First-principles data

- low-density non-crystalline InGaZnO$_4$ (mass density 4.75 g/cm³), Ga atom (bonded to 5 O; 2.97 Å from the defect) at interstitial H (charge -1; as H on metal; nearest metals In at 1.8 Å, Ga at 3.0 Å, Ga at 3.0 Å, In at 3.0 Å and Zn at 3.1 Å): LAK on r2SCAN geometries (remark: such values missed their lab check; a learned potential made the glass; usually not the lowest form at this charge) C_Q (e²qQ/h) of ⁷¹Ga -18.8 MHz